Computed values

crystal; space group; case; method; calculated band gap [eV]
C1 Cd1 N2; I-42d; (100) biaxial strain, ε = +1.5%; HSE06; 3.74